First-principles data

When MgSnF6 (space group C2/m) is calculated with RPA@r2SCAN, the formation energy is -3.1 eV per atom.
We ran DFT (r2SCAN) on LaZn2Ge2 (space group C2/m) and found that its formation energy is -0.5 eV per atom.
When A15 V3Ir is calculated with SevenNet-0 (machine-learned potential) (remark: without LO-TO splitting), the highest zone-center phonon is 185 cm⁻¹.
When Y2LaSi6 (space group P6/mmm) is calculated with OFR2 (remark: doubtful), the density of states within about 0.2 eV of the Fermi level is 0.522 states/eV per atom.
When WPt4Pd (space group Pmmm) is calculated with hybrid DFT (HSE06), the calculated band gap is 0.0 eV.
We ran PET-OMAD-S+D3(BJ) (machine-learned potential) on Na3AlAsP (space group C2/m) (remark: doubtful: it relaxed to a cell whose proportions differ from the given one's by over 8%) and found that its volume is 21 Å³ per atom.
We ran PET-OMAD-S (machine-learned potential) on Nb3Mo4 (space group R-3m) and found that its volume is 16 Å³ per atom.
When In4Sn4Bi3Sb (space group P-43m) is calculated with hybrid DFT (HSE06), the volume is 33 Å³ per atom.